Simulation summary

Task: estimate the LDA result for Ca5MgGa2 [Fmmm].
Answer: DOS within ~0.4 eV of EF 0.932 states/eV per atom

Q: What does HSE06 give for a neutral magnesium-site vacancy in MgRh2NiN [P4/mmm] (30-atom supercell)?
A: The DOS within ~0.4 eV of EF is 0.387 states/eV per atom.